Computed values

When KMo2O2Cl7 in C2/c, monoclinic is calculated with r²SCAN+U+rVV10, the Mo local moment is 0.40 Bohr magnetons and the O local moment is -0.09 Bohr magnetons.
We ran r²SCAN on Mg2Ga2Sn in P4/mbm, tetragonal and found that its volume is 20.4 Å^3/atom.